The etch step (*Si)2(*SiI)SiI + Cl(g) → (*Si)2SiICl + *SiI• (Cl• breaking the Si-Si dimer bond) on Si(100)-(2×1):I with one I on each dimer atom (1.18 nm² cell) was studied in HSE06-D3(BJ)//r²SCAN+rVV10 (remark: not checked against measurements; includes the strain of a crowded layer; other bonds change too; the product isn't quite the equation's; without the halogen atom's spin-orbit coupling), where its reaction energy (from the separated reactants to the product, at the best site found) equals -0.61 eV.